First-principles data

## YCu4Al8 [I4/mmm], -1.5% uniaxial strain along [110]
GGA-PBE results
atomic volume: 15.3 A^3/atom